[GGA-PBEsol] Cu7 Pd3 [C2/m] (remark: without LO-TO splitting): highest zone-center phonon frequency = 252 cm-1
[PET-OMat-S (machine-learned potential)] Ga1 Pb1 Pt4 Y2 [P-3m1] (remark: without LO-TO splitting): highest zone-center phonon frequency = 161 cm-1